Simulation summary

Formula & Space group & Method & Remark & Atomic volume [Å³ per atom] \\
\hline
hexagonal Pd$_{2}$Ge$_{3}$ & P6$_{3}$/mmc, hexagonal & HSE06 & - & 17.5 \\
tetragonal SnTl$_{2}$H$_{5}$F & I4mm, tetragonal & SevenNet-0 (machine-learned potential) & doubtful: it relaxed to a cell whose proportions differ from the given one's by over 8% & 17.6 \\